At the PBEsol ΔSCF on r2SCAN+rVV10 geometries level, a surface Hf atom (bonded to 5 O, and to 2 Cl of the adsorbate; 0.8 Å below the adsorbate-free surface's top heavy atom) beside intact adsorbed Si2Cl6 on pristine monoclinic HfO2(001) (coverage 0.95 per nm²) (remark: its lab check passed, but had no case like this; the surface is metastable, as it has a lower form; at best metastable, as a reacted form is lower; less sure for a transition metal in a compound) shows a core-level Hf 4f7/2 binding-energy shift (relative to the substrate's own line) of 0.13 eV.